- otherwise saturated H/Si(001)-(2×1) surface, reaction InCl3(g) → InCl2* + Cl* (dissociative adsorption) at the two atoms of one dimer (bare Si and bare Si), 2.36 nm² cell: r2SCAN+rVV10 new In-Si bond length in the product 2.55 Å, new Cl-Si bond length in the product 2.12 Å
- amorphous 1:4:1 indium-gallium-zinc oxide, Ga atom (neighbours O at 1.87, 1.88, 1.90, 2.01 and 2.21 Å; nearest metal Ga at 3.08 Å; 4.47 Å from the defect) at an O vacancy (charge +1; the missing O was bonded to 1 In and 2 Ga; nearest metals Ga at 1.8 Å, Ga at 2.0 Å, In at 3.1 Å, Ga at 3.2 Å and Zn at 3.3 Å): DFT (r2SCAN) (remark: not checked against measurements; a learned potential made the glass; this method's Ga and In couplings were 30 to 70% too small in two measured radicals; the isotropic part lacks core polarization; this form is never the stable one in HSE06) isotropic hyperfine parameter for ⁶⁹Ga 85.1 MHz, smallest-magnitude ⁶⁹Ga A-tensor principal value 83.0 MHz, intermediate-magnitude principal value of the ⁶⁹Ga hyperfine tensor 83.6 MHz, largest-magnitude principal value of the ⁶⁹Ga hyperfine tensor 88.6 MHz
- bare TiN(100), MoOF4 adsorbed on a full inhibitor layer of bis(dimethylamino)dimethylsilane (bound by SiMe2(NMe2)2 → SiC4H12N* + C2H6N*; 1.1 per nm²), 1.78 nm² cell, gas at 10 Pa: transition-state theory on rev-vdW-DF2//r2SCAN+rVV10 (remark: not checked against measurements; its electronic state is in doubt; with estimated vibrations) log₁₀ of the equilibrium fractional surface coverage of the undissociated molecule at 400 °C, reactions excluded 0.0
- thermal ALD of Rh on Rh(111) from [RhCl(CO)2]2, then O3, then H2, doses: 10 Pa for 2 s then 100 Pa for 10 s then 100 Pa for 10 s, with 5 s purges: a mean-field microkinetic model on optB88-vdW//rev-vdW-DF2 (worse than guessing on published processes) (remark: this model missed its lab check; the model has no sink for the precursor's carbon, so any that stays limits growth; no sign that the precursor is stable) upper temperature limit of the ALD window (scanned from 50 to 400 °C) 275 °C
- AlH2(hfac) adsorbed on Al-terminated θ-CuAl2(001), hfac: hexafluoroacetylacetonate: rev-vdW-DF2 closest H(ads)–Al(surf) contact 1.83 Å, closest O(ads)–Al(surf) contact 1.92 Å, closest C(ads)–Al(surf) contact 2.17 Å, longest intra-adsorbate Al-H bond length 1.64 Å, longest intra-adsorbate Al-O bond length 1.86 Å, longest intra-adsorbate O-C bond length 1.49 Å
- Ti₂CN (I4₁/amd), diffusion of titanium-site cobalt via titanium vacancies, an ordered alloy: PBEsol on r2SCAN geometries (remark: the same calculation in r2SCAN missed its lab check; diffusion in real samples may be far faster) activation energy for diffusion including the vacancy formation energy relative to bulk titanium 9.54 eV
- ionizing electron–Pt(C₂H₄)(CO)₃ collision in the gas phase that yields the Pt(C₂H₄)(CO)₂ cation, a neutral CO fragment and 2 free electrons: PBE0-D3(BJ)//ωB97X-D3(BJ) (remark: not checked against measurements) thermochemical reaction threshold ΔE(0 K) 8.72 eV
- aqueous half-reaction [Cu(C2H3O2)(H2O)5]⁺ + e⁻ ⇌ [Cu(C2H3O2)(H2O)] + 4 H2O, ligand, in any protonation state: acetate: ωB97M-V/C-PCM//B3LYP-D4 with no outer waters and a literature proton hydration energy (remark: the same calculation in ωB97M-V/SMD missed its lab check) E⁰ vs. standard hydrogen electrode 0.52 V